Simulation summary

Q: What does DFT (r2SCAN) give for Ti<sub>4</sub>Cr<sub>2</sub>CN [P-3m1, trigonal]?
A: The average DOS within approximately ±0.4 eV of the Fermi level is 0.622 states/eV per atom, the spin polarization near E<sub>F</sub> is 15.37 % and the highest spin moment of any atom is 2.923 μ_B.

Q: What does DFT (PBEsol) give for ordered Hf<sub>0.5</sub>Zr<sub>0.5</sub>N [Pm, monoclinic]?
A: The average DOS within approximately ±0.4 eV of the Fermi level is 0.303 states/eV per atom.